Calculated properties

TaN (tantalum mononitride) [#189] (-0.8% biaxial strain in the (0001) plane) was studied in PET-OMat-S (machine-learned potential), where its lowest optical phonon at the zone centre (negative if imaginary) equals 156.4 cm⁻¹.